Calculated properties

Task: estimate the r2SCAN+rVV10 result for FrCmSe2 (space group R-3m).
Answer: Cm–Se nearest-neighbor distance 2.94 Å and Fr–Se nearest-neighbor distance 3.65 Å

Task: estimate the r2SCAN+rVV10 result for NaTlPu$_2$Cl$_8$ (space group P2/m, no. 10).
Answer: Pu–Cl nearest-neighbor distance 2.66 Å, Na–Cl nearest-neighbor distance 2.75 Å and Tl–Cl nearest-neighbor distance 3.07 Å

Q: What does DFT-r2SCAN give for LaMg$_2$Ge$_2$ (space group I4/mmm, no. 139)?
A: The shortest Ge–Ge bond length is 2.57 Å, the Mg–Ge nearest-neighbor distance is 2.74 Å and the La–Ge nearest-neighbor distance is 3.35 Å.

Q: What does DFT-r2SCAN give for La4Mg3Ga (space group P4/mmm)?
A: The La–Ga nearest-neighbor distance is 3.26 Å and the La–Mg nearest-neighbor distance is 3.42 Å.

Q: What does r2SCAN+rVV10 give for ZnAuTe2 (space group I-42d)?
A: The Zn–Te nearest-neighbor distance is 2.62 Å and the Au–Te nearest-neighbor distance is 2.68 Å.

Task: estimate the DFT-r2SCAN result for Ca$_2$AgSn (space group Fm$\bar{3}$m, no. 225).
Answer: Ca–Ag nearest-neighbor distance 3.25 Å and Ca–Sn nearest-neighbor distance 3.25 Å

Q: What does DFT-r2SCAN give for Sc$_3$Ag$_2$Sn$_4$ (space group C2/m, no. 12)?
A: The Ag–Sn nearest-neighbor distance is 2.78 Å and the Sc–Sn nearest-neighbor distance is 2.87 Å.

Task: estimate the DFT-r2SCAN result for CaFeIrGe$_2$ (space group I$\bar{4}$m2, no. 119).
Answer: Fe–Ge nearest-neighbor distance 2.45 Å, Ir–Ge nearest-neighbor distance 2.45 Å and Ca–Ge nearest-neighbor distance 3.13 Å

Q: What does r2SCAN+rVV10 give for Y6SbAs2Te3 (space group C2/m)?
A: The Y–As nearest-neighbor distance is 2.84 Å, the Y–Sb nearest-neighbor distance is 3.00 Å and the Y–Te nearest-neighbor distance is 3.06 Å.

Q: What does r2SCAN+U give for RbNiRhF6 (space group P312)?
A: The Rh–F nearest-neighbor distance is 1.99 Å, the Ni–F nearest-neighbor distance is 2.02 Å and the Rb–F nearest-neighbor distance is 2.78 Å.

Q: What does DFT-r2SCAN give for LaCoZn3 (space group P21/m)?
A: The Co–Zn nearest-neighbor distance is 2.45 Å and the La–Co nearest-neighbor distance is 3.10 Å.

Task: estimate the r2SCAN+rVV10 result for Ba2Sr3CaS6 (space group C2/m).
Answer: Ca–S nearest-neighbor distance 2.95 Å, Sr–S nearest-neighbor distance 2.98 Å and Ba–S nearest-neighbor distance 3.11 Å